First-principles data

According to r2SCAN-D4//ωB97X-D3(BJ), the gas-phase dissociation Si(CH2SiMe3)F3 → Si(CH2SiMe3)F2 + F (remark: not checked against measurements) has a bond dissociation energy at 0 K of 6.87 eV. At the PBE0-D3(BJ)//ωB97X-D3(BJ) level, the gas-phase dissociation PhCOOH → C7H5O (SMILES O=[C]c1ccccc1) + OH (parent molecule: benzoic acid) (remark: not checked against measurements) shows a bond dissociation energy at 0 K of 4.61 eV. According to B2GP-PLYP-D3(BJ)//ωB97X-D3(BJ), the gas-phase dissociation PGMEA → CH3OCH2CH(CH3)OCO + CH3 (parent molecule: 1-methoxy-2-propyl acetate) (remark: not checked against measurements) has a bond dissociation energy at 0 K of 3.90 eV. According to CCSD(T)//ωB97X-D3(BJ), the gas-phase dissociation c-C6H12 → C6H11 (SMILES [CH]1CCCCC1) + H (parent molecule: cyclohexane) (remark: not checked against measurements) has a bond dissociation energy at 0 K of 4.20 eV. According to ωB97M-V//ωB97X-D3(BJ), the gas-phase dissociation MoPhF5 → MoF5 + Ph (remark: not checked against measurements) has a bond dissociation energy at 0 K of 1.32 eV. According to PBE0-D3(BJ)//ωB97X-D3(BJ), the gas-phase dissociation YCl3(SMe2) → YCl3 + Me2S (remark: not checked against measurements) has a bond dissociation energy at 0 K of 1.30 eV. According to CCSD(T)//ωB97X-D3(BJ), the dissociation of PFCl$_2$ into PFCl and Cl in the gas phase (remark: not checked against measurements) has a bond dissociation energy at 0 K of 3.44 eV. At the B2GP-PLYP-D3(BJ)//ωB97X-D3(BJ) level, the gas-phase dissociation Si(NEt2)(OMe)3 → Si(NEt2)(OMe)2 + OCH3 (remark: not checked against measurements) shows a bond dissociation energy at 0 K of 5.25 eV.